DFT results

With PBEsol ΔSCF on r2SCAN+rVV10 geometries, we obtain for a Ti atom (in Cl3Ti; bonded to 3 Cl, and to 3 O of the surface) of the adsorbed product of the step O-H* + TiCl4 → O-TiCl3* + HCl on (111) face of TiN with a full O adlayer, one-third H-capped, occupying the positions of the missing next N layer (areal coverage of 1.08 per square nanometer) (remark: its lab check passed, but had no case like this; an idealized termination; the product may have lower forms; less sure for a transition metal in a compound) a titanium 2p3/2 core-electron binding energy shift (ΔCEBE) from the same level in the substrate of 1.23 eV.
With HSE06 ΔSCF on r2SCAN+rVV10 geometries, we obtain for a Ti atom (in C9H21O3Ti; bonded to 3 O, and to 2 O of the surface) of the adsorbed product of the step Ti(OiPr)4 → Ti(OiPr)3* + OiPr* on pristine anatase TiO2(101) (areal coverage of 0.86 per square nanometer) (remark: not checked against measurements; the product may have lower forms; less sure for a transition metal in a compound) a core-level Ti 2p3/2 binding-energy shift (relative to Ti bonded to 4 O in gaseous Ti(OiPr)4) of 1.13 eV.
Calculations on a Ti atom (in Cl3Ti; bonded to 3 Cl, and to 2 O of the surface) of the adsorbed product of the step O-H* + TiCl4 → O-TiCl3* + HCl on hydroxylated (-111) surface of monoclinic ZrO2 with 4.5 bridging OH groups per nm² (areal coverage of 0.75 per square nanometer) with PBEsol ΔSCF on r2SCAN+rVV10 geometries (remark: not checked against measurements; the product may have lower forms; less sure, as electrons probably drifted into a level that the hole pulls down; less sure for a transition metal in a compound) yield a ΔEB(Ti 2p3/2) relative to Ti bound to 4 Cl in TiCl4(g) of -2.81 eV.
Calculations on a Ti atom (bonded to 4 Cl, and to 2 F of the surface) of intact adsorbed TiCl4 on fluorinated (-111) surface of monoclinic HfO2 with 18.3 F atoms per nm² (areal coverage of 0.76 per square nanometer) with r2SCAN ΔSCF on r2SCAN+rVV10 geometries (remark: not checked against measurements; the surface is metastable, as it has a lower form; partly dissociated, with a bond stretched by over 18%; a bond of the surface opens; less sure for a transition metal in a compound) yield a ΔEB(Ti 2p3/2) relative to Ti bound to 4 Cl in TiCl4(g) of -0.15 eV, a ΔBE_initial(Ti 2p3/2) vs. Ti bonded to 4 Cl in TiCl4(g) of 0.79 eV and an electronic relaxation part of the titanium 2p3/2 XPS shift, referenced to Ti attached to 4 Cl in TiCl4 vapour of -0.94 eV.